DFT results

At the PBEsol level, an ordered alloy with Os on 1 of 16 Cu sites in Cu [Fm-3m] (neutral Cu15Os cell of symmetry Im-3m, in tension along [110], other stresses relaxed) (remark: not checked against measurements; earlier instabilities weren't tested) shows an ideal strength in tension (first peak of the true stress vs. strain curve) of 5.44 GPa, an engineering tensile strain at peak stress of 7.0 % and an ideal tensile strength change (σ_alloy − σ_host)/σ_host of -4.0 %.